Calculated properties

[GGA-PBEsol] Al (Fm-3m), adsorbed atomic F on the (111) surface, unreconstructed, with the B step (close-packed, with a triangular microfacet), on the vicinal (332) surface with terraces 13.1 Å wide, one F per 8.5 Å of step (remark: the same calculation in r2SCAN+rVV10 missed its lab check): E_terrace − E_step (total energies at the most stable site of each kind, positive if the step is preferred) = 0.38 eV, change in step energy per unit length on moving F from the terrace to the step = -45 meV/Å, log₁₀ of the step/terrace Boltzmann population ratio per site at 25 °C (lowest-energy site of each, dilute limit) = 6.5, log₁₀ of the step/terrace Boltzmann population ratio per site at 200 °C (lowest-energy site of each, dilute limit) = 4.1, log₁₀ of the step/terrace Boltzmann population ratio per site at 400 °C (lowest-energy site of each, dilute limit) = 2.9